In the lab, Gd2O3 (Ia-3) shows a = 10.813 Å.
Task: estimate the HSE06 hybrid DFT result for bixbyite gadolinium oxide.
Answer: lattice parameter a 10.802 angstrom